Calculated properties

According to ωB97X-D3(BJ), gaseous GaCl2(NHtBu) (name: (tert-butylamido)dichlorogallium) has a Ga-Cl distance (center to ligand) of 2.127 Å, a Ga-N distance of 1.793 Å, a Cl-Ga-Cl angle of 117 degrees, a smallest Cl-Ga-N angle of 119 degrees and a largest Cl-Ga-N angle of 125 degrees.
At the scalar-relativistic LDA level, the aluminum–lead neutral-atom pair in isolation (lowest electronic state found, relative to the separated-atom limit) (remark: not checked against measurements) shows an interaction energy (0.25 Å apart) of 9978.1 eV, an interaction energy (0.3 Å apart) of 6412.7 eV, an interaction energy (0.35 Å apart) of 4331.9 eV, an interaction energy (0.4 Å apart) of 3029.5 eV, an interaction energy (0.45 Å apart) of 2164.4 eV and an interaction energy (0.5 Å apart) of 1575.3 eV.